wolfram (Im-3m), ordered alloy with Cu substituting for 1 of 16 W atoms, W15Cu cell in Pm-3m, no net charge, uniaxial-stress tension in [100], other stress components zero
functional: GGA-PBEsol
remark: not checked against measurements; earlier instabilities weren't tested
ideal strength in tension (first peak of the true stress vs. strain curve): 23.3 GPa
engineering tensile strain at peak stress: 12.5 %
change in ideal tensile strength relative to the pure host: -21.9 %

the gas-phase reaction AuMe3(NCMe) → AuMe3 + MeCN, NCMe: acetonitrile
functional: ωB97M-V//PBE0-D3(BJ)
remark: this method missed its lab check
ΔG (500 K, 1 bar): 7 kJ/mol
ΔG (700 K, 1 bar): -24 kJ/mol

interstitial C near the interface of SiO2 on 4H-SiC(1-100), 1.0 Å into the amorphous SiO2 from interface 2, bonded to 1 C + 3 Si at charge +2, bonded to 1 C + 2 Si at charge -2, Fermi level at the VBM of 4H-SiC, against graphite
functional: r²SCAN
remark: one site in one model; its depth differs with its charge; not checked against measurements
formation energy for a defect charge of +2: 1.39 eV

aminated monoclinic HfO2(001) (bridging NH2: 3.8 nm⁻², bridging OH: 3.8 nm⁻²), Cl atom (bonded to Hf, and to Hf of the surface; accepting an H bond from N; one of 2 alike) of intact adsorbed HfCl4, at a coverage of 0.95/nm²
functional: PBEsol ΔSCF on r2SCAN+rVV10 geometries
remark: its lab check passed, but had no case like this; the surface is metastable, as it has a lower form
EB(Cl 2p3/2) (adsorbate-free surface E_vac = 0, calibrated to one experimental line): 203.14 eV

hafnon (hafnium(IV) silicate), complex formed by O-site N and O-site F (NO–FO), charge -1, spin 1/2, about Cs symmetry, nucleus: Si with 4 O at 1.64 to 1.68 Å and 1 Si at 2.64 Å, 2.64 Å from the atom with the most spin
functional: HSE06
remark: this charge is never the stable one; the isotropic part lacks core polarization
²⁹Si isotropic hyperfine coupling constant: -38.6 MHz
²⁹Si anisotropic hyperfine parameter b (with A∥ = a + 2b): -11.7 MHz

otherwise H-passivated (110) surface of Si, band of the umbrella of GeH3 bonded to Ge (mixed with the umbrella of GeH3 bonded to Si; one mode per cell) at the reacting site after the step Ge2H6(g) → GeH3* + GeH3* (at two bonded surface atoms (bare Si and bare Ge)), 1.3 nm² surface cell
functional: GGA-PBEsol
remark: not checked against measurements; the product may have lower forms
IIR per cell (E ⊥ surface): 5.2 km/mol

the aqueous cleavage of the Si-N bond of Si(NH2)2(OH)-NH2 (a cluster model of silicon nitride) by H3PO4 with H3O⁺, 3 further explicit waters, etchant at 1 mol/L, its parts already together, associative path
functional: ωB97M-V/SMD//B3LYP-D4
remark: this method missed its lab check
reactant complex (RC) electronic energy relative to infinitely separated reactants: -116.3 kJ/mol
electronic energy ΔE of the first intermediate (an adduct) with the separated reactants as zero: -194.0 kJ/mol
electronic energy of TS2 (H transfer) relative to the separated reactants: -178.8 kJ/mol
electronic energy of the adduct intermediate IM2 with respect to the separated reactants: -197.9 kJ/mol
electronic energy change from the separated reactants to the third transition state, in which a new Si–O bond is formed: -169.8 kJ/mol
Eel(INT3, adduct) − Eel(separated reactants): -226.3 kJ/mol

m-zirconium(IV) oxide, N interstitial (N_i), spin-polarized, total moment 1 μB at charge state 0 and 0 μB at charge state -1, not the lowest-energy structure but a metastable one at charge state 0
functional: HSE06
remark: one charge is never the lowest (negative U); the host also self-traps holes; such energies were too low in their lab check
photon energy of vertical emission on hole capture at charge -1, if radiative: 0.98 eV
vertical photoionization energy for hole emission from charge state 0: 4.02 eV

bare (110) surface of InP, band of the Hf-Cl stretch of Cl bonded to Hf (one mode per cell) at the reacting site after the step HfCl4 → HfCl3* + Cl*, 1.5 nm² surface cell
functional: r2SCAN+rVV10
remark: noisy force constants; the product may have lower forms
bond-parallel Cartesian force constant k∥ between the two bonded atoms: 17.7 eV/Å²

amorphous oxide with a metal composition of In:Ga:Zn = 1:3:6, Ga atom (bonded to 4 O at 1.81 to 1.87 Å), defect-free quenched configuration #6
functional: r2SCAN with semicore states
remark: such values missed their lab check; a learned potential made the glass
⁷¹Ga NMR quadrupolar coupling parameter C_Q: 26.6 MHz

amorphous In-Zn mixed oxide with a molar In-to-Zn ratio of 1:2, O atom (neighbours Zn at 1.93 Å (which has 4 O), Zn at 2.02 Å (4 O), In at 2.18 Å (6 O), In at 2.29 Å (4 O); 3.2 Å from the defect) at an O vacancy holding one H (charge -1; as H on metal; the missing O was bonded to 2 In and 2 Zn; nearest metals Zn at 1.9 Å, In at 2.1 Å, In at 2.3 Å, Zn at 2.7 Å and Zn at 3.2 Å)
functional: HSE06 ΔSCF on r2SCAN geometries
remark: not checked against measurements; a learned potential made the glass; it may ionize in a larger cell; metals trap two of the electrons, and in HSE06 such forms are almost never as stable as charge +1; without the cell's charged background, about 0.2 eV higher per unit of positive charge
O 1s chemical shift in binding energy, referenced to the average of all O sites in the defect-free film: -0.63 eV

tetragonal Fe1 Ni1 (P4/mmm), cleavage along the (001) plane, L10-ordered, one face Ni-terminated and the other Fe-terminated, cut across a 1.77 Å interplanar gap
functional: GGA-PBEsol
cleavage stress σ at an opening of 1.4 Å (unrelaxed): 21.6 GPa
cleavage stress σ at an opening of 1.9 Å (unrelaxed): 12.0 GPa
cleavage stress σ at an opening of 2.6 Å (unrelaxed): 4.46 GPa
cleavage stress σ at an opening of 3.6 Å (unrelaxed): 0.77 GPa